{"formula": "amorphous InGaZnO4 (cooled at 270 K/ps)", "case": "In atom (with a share of the trapped electrons; neighbours O at 2.02, 2.09 and 2.29 Å; nearest metal Zn at 2.68 Å; 1.43 Å from the defect) at an O vacancy (charge 0; the missing O was bonded to 1 In and 3 Zn; nearest metals In at 1.4 Å, Zn at 1.7 Å, Zn at 2.1 Å, Zn at 2.4 Å and Ga at 3.7 Å)", "xc": "LAK on r2SCAN geometries", "remark": "such values missed their lab check, which had only other elements; a learned potential made the glass", "quadrupole coupling constant C_Q of ¹¹⁵In [MHz]": -353, "electric field gradient asymmetry parameter": 0.55}
{"formula": "amorphous SiO2 with 4.1 OH per nm²", "case": "band of the Si-O stretch of OH bonded to Hf and Si (mixed with the bend of OH bonded to Si; one mode per cell) at the reacting site after the step O-H* + HfCl4 → O-HfCl3* + HCl, 1.5 nm² cell", "xc": "r2SCAN+rVV10", "remark": "such values missed their lab check in r2SCAN+rVV10; one small patch, and a learned potential made the glass; the product may have lower forms", "ν̃_harm [cm⁻¹]": 845}
{"formula": "β-Ga2O3", "sg": "C2/m, monoclinic", "case": "substitutional W on the Ga site, 6-coordinate Ga site, mean Ga–O bond length 2.00 Å, spin-only moments 2 μB (charge +1) and 3 μB (charge 0)", "xc": "hybrid DFT (HSE06)", "remark": "the carrier changes its orbital on the way; the host also self-traps holes; from an extrapolated curve; such barriers missed their lab check, and real ones can be far lower", "classical barrier for hole capture at charge state 0 (configuration-coordinate diagram) [eV]": 2.22}
{"formula": "near-interfacial C DB (three back bonds to Si) with added H in a stack of Al2O3 on (0001)-face 4H-SiC", "case": "depth 1.1 Å in the 4H-SiC, Al2O3 on C-face (000-1), interface 2", "xc": "DFT (r2SCAN)", "remark": "one site in one model; shallow levels aren't counted; a lower structure may be missing", "stable charge state across the 4H-SiC band gap [e]": 0.00}
{"formula": "clean Ge(001)-2×1 at an in-plane strain of −3.0%", "case": "reaction Ge2H6(g) → GeH3* + GeH3* (dissociative adsorption; the two halves go to facing atoms of two dimer rows) at whichever two nearby dimer atoms give the lowest path (bare Ge and bare Ge), cell cross-section 2.41 nm² parallel to the surface", "xc": "HSE06-D3(BJ)//r2SCAN+rVV10", "remark": "not checked against measurements", "E_ads before reaction (negative = bound) [eV]": -0.80, "energy of the product relative to the separated reactants [eV]": -1.64}
{"formula": "CCO adsorbed on Ru(0001) precovered with 13.8 O per nm²", "case": "1.02 nm² cell", "xc": "rev-vdW-DF2", "total net Bader charge summed over the adsorbate atoms [e]": -0.22, "change in work function due to adsorption [eV]": -0.45, "upper end of the adsorbate's harmonic vibrational spectrum [cm⁻¹]": 2112}
{"formula": "reaction Ir(EtCp)(cod)* → Ir(EtCp)* + cod* on Ir(111)", "case": "cod: 1,5-cyclooctadiene", "xc": "optB88-vdW//rev-vdW-DF2", "remark": "this method puts whole depositions too far uphill", "reaction energy E_rxn, non-interacting separate adsorbates [eV]": -2.02}
{"formula": "reaction W(CH3C(CH2)(CH3)N)((CH3)3CN)(N(CH3)2)2* → W((CH3)3CN)(N(CH3)2)2* + CH3C(CH2)(CH3)N* on Si-terminated tetragonal WSi2(112)", "xc": "rev-vdW-DF2", "remark": "this method missed its lab check", "activation energy (E_a) relative to the adsorbed reactant state [eV]": 1.47}
{"formula": "polar orthorhombic (Pca21) Hf0.5Zr0.5O2 with Lu on 6.25% of the cation sites and compensating vacancies on 1.56% of the O sites", "case": "stress-free, one quasi-random Hf15Zr15Lu2O63 cell, uniform polarization reversal with oxygen crossing the cation planes, through Pbcm", "xc": "HSE06 on r2SCAN+rVV10 geometries", "remark": "not checked against measurements", "ΔE_sw (switching barrier) [meV per formula unit]": 181.6}
{"formula": "[GaCl5]²⁻ dianion in the aqueous phase", "case": "trigonal-bipyramidal coordination, total spin 0", "xc": "ωB97M-V/SMD//B3LYP-D4 with no outer waters", "minimum gallium–chlorine Wiberg bond index": 0.55, "maximum Ga–Cl Wiberg bond index": 0.71}
{"formula": "bare W(110)", "case": "reaction [C4H3N]H* + HfCl4 → [C4H3N]HfCl3* + HCl at a full inhibitor layer of pyrrole (bound by pyrrole → C4H4N* + ½ H2; 4.7 per nm²), 1.48 nm² cell, gas at 10 Pa", "xc": "transition-state theory on optB88-vdW//r2SCAN+rVV10", "remark": "not checked against measurements; with estimated vibrations", "log10 of the net rate per site in s⁻¹ at 150 °C, ignoring competing reactions": -10.0, "log10 of the net rate per site in s⁻¹ at 250 °C, ignoring competing reactions": -8.3, "log10 of the net rate per site in s⁻¹ at 350 °C, ignoring competing reactions": -7.2}
{"formula": "[Co(C4H4O5)(H2O)3]⁰(aq)", "case": "octahedral, quartet, ligand bound by 1 alcohol OH and 2 carboxyl O, protonated at coordinated alcohol O; ligand, in any protonation state: L-malate", "xc": "ωB97M-V/SMD//B3LYP-D4 with no outer waters", "HOMO energy [eV]": -9.625, "orbital energy of the possibly diffuse LUMO [eV]": 0.552, "implicit solvation energy [kJ mol⁻¹]": -286.5, "dipole magnitude [D]": 23.41}
{"formula": "AlMe2F adsorbed on bare Cu(111)", "case": "coverage 1.14 per nm², intact", "xc": "rev-vdW-DF2", "shortest Al-Cu bond length between adsorbate and surface [Å]": 2.75}
{"formula": "H3O⁺-assisted Si–O bond cleavage by HF in the low-k organosilicate cluster model Si(CH3)(OH)2-OSi(OH)3 in aqueous solution", "case": "1 M pre-complexed etchant, +3 explicit H2O, associative route", "xc": "ωB97M-V/C-PCM//B3LYP-D4", "remark": "this method missed its lab check", "G_rel of the 4th TS (Si–O bond-breaking step, 25 °C, separated reactants as reference) [kJ mol⁻¹]": 41.5, "Gibbs free energy of the product complex relative to the separated reactants at 25 °C [kJ mol⁻¹]": 9.9}
{"formula": "SiH3N(CH3)2 adsorbed on Si-terminated MnP-type RhSi(011) (axes b < a < c)", "xc": "RPBE//rev-vdW-DF2", "remark": "the same calculation in rev-vdW-DF2 missed its lab check; some starts fell apart, so it may be short-lived", "binding energy to the surface (negative if bound) [eV]": -0.62, "formation energy w.r.t. CH4(g) + NH3(g) + SiH4(g) + H2(g) [eV]": 1.51}
{"formula": "bare (010) surface of NiSi (space group Pnma, b < a and b < c)", "case": "Ta atom (bonded to 5 Cl, and to 2 Ni and Si of the surface) of intact adsorbed TaCl5, areal coverage of 0.89 per square nanometer", "xc": "PBEsol ΔSCF on r2SCAN+rVV10 geometries", "remark": "its lab check passed, but had no case like this; the thin slab distorts; the surface is metastable, as it has a lower form; its calibration, in a metal, may not carry over; at best metastable, as a reacted form is lower; less sure for a transition metal in a compound", "Ta 4f7/2 core-electron binding energy (CEBE) from E_F on a scale anchored to one measured line [eV]": 24.63}
{"formula": "tetragonal (P42/nmc) ZrO2 with Ge on 6.25% of the cation sites and uncompensated vacancies on 1.56% of the O sites", "case": "stress-free, one quasi-random Zr30Ge2O63 cell", "xc": "r2SCAN+rVV10", "density [g/cc]": 6.023, "effective phonon frequency of the polar modes [cm⁻¹]": 233}
{"formula": "wurtzite GaN", "case": "complex of substitutional As on the N site and a vacant Ga site, total spin moment of 1 μB in the 0 charge state and 0 μB in the -1 charge state", "xc": "r2SCAN + one-dimensional multiphonon theory with HSE06 coupling", "remark": "the same atoms are lower as another defect; it has rearranged away from the named sites; the carrier changes its orbital on the way; one vibration describes it poorly; a real capture probably passes through an excited state; one charge is never the lowest (negative U); other routes probably dominate; such values missed their lab check badly, and real capture can be far faster", "direct non-radiative multiphonon capture cross-section for holes at 300 K, defect initially in charge state -1 [cm²]": 3e-18}
{"formula": "gas-phase reaction ZrCl2(OH)2 → ZrCl(OH)2 + Cl", "xc": "ωB97M-V//PBE0-D3(BJ)", "remark": "not checked against measurements", "bond dissociation energy at 298 K (as an enthalpy) [kJ mol⁻¹]": 490.6, "Gibbs free energy of reaction at 298 K and 1 bar [kJ mol⁻¹]": 452, "Gibbs free energy of reaction at 500 K and 1 bar [kJ mol⁻¹]": 426, "Gibbs free energy of reaction at 700 K and 1 bar [kJ mol⁻¹]": 400}
{"formula": "bare molybdenum(110)", "case": "reaction HfCl4 → HfCl3* + Cl* at a full inhibitor layer of ethanol (bound by EtOH → C2H5O* + ½ H2; 5.9 per nm²), surface cell area 1.54 nm², p = 10 Pa", "xc": "transition-state theory on rev-vdW-DF2//r2SCAN+rVV10", "remark": "not checked against measurements; a higher saddle may lie on the way; from a constrained structure, not a true saddle; includes a rearrangement of the surface; the inhibitors move aside, over an unknown barrier; the top may be a constrained point on the way into the layer; with estimated vibrations", "log10 of the net rate per site in s⁻¹ at 150 °C, ignoring competing reactions": -8.8, "log10 of the net rate per site in s⁻¹ at 250 °C, ignoring competing reactions": -7.3, "log10 of the net rate per site in s⁻¹ at 350 °C, ignoring competing reactions": -6.2}
{"formula": "diamond (C)", "case": "C self-interstitial, charge -2, atom: C with 3 C at 1.33 to 1.40 Å, bonded to the defect's own C", "xc": "PBEsol ΔSCF on r2SCAN geometries", "remark": "such values missed their lab check", "ΔE_B(C 1s) relative to the perfect crystal [eV]": -6.75}
{"formula": "hydrogenated amorphous silicon carbide (SiC:H) with 42% H (modelled as Si40C44H60)", "case": "one HF molecule, at one cell's bottleneck, in a ring of 12 Si and 12 C atoms, centred 1.52 Å from the nearest atom of the undisturbed glass, closest contact H to H 1.15 Å", "xc": "rev-vdW-DF2 on r2SCAN+rVV10 geometries", "remark": "not checked against measurements; the glass is a bond-switching model", "permeation barrier (highest point on the lowest-barrier path through the glass, relative to the free gas) [eV]": 0.87, "diffusion barrier (highest point on the lowest-barrier path through the glass, relative to the lowest-energy site) [eV]": 1.14}
{"formula": "Rh(hfac) adsorbed on Rh(111)", "case": "hfac: hexafluoroacetylacetonate", "xc": "rev-vdW-DF2", "total net Bader charge summed over the adsorbate atoms [e]": -0.70, "adsorption-induced work function change at a coverage of one adsorbate per 1.57 nm² [eV]": 0.18, "upper end of the adsorbate's harmonic vibrational spectrum [cm⁻¹]": 3037}
{"formula": "WCl5 on fluorinated α-Al2O3(0001) with 15.3 bridging F/nm²", "case": "undissociated, 0.73 molecules/nm²", "xc": "r2SCAN+rVV10", "surface preparation energy (distortion to the adsorption geometry) [eV]": 0.00, "energy cost of distorting the adsorbate from its free geometry to its adsorbed geometry [eV]": 0.00, "interaction energy (E_int) of the distorted fragments, adsorbate and surface [eV]": -0.39, "E_ads,nl (nonlocal dispersion part of the adsorption energy) [eV]": -0.32, "ΔZPVE upon adsorption [eV]": 0.01, "highest normal-mode wavenumber of the adsorbate in the harmonic approximation [cm⁻¹]": 418}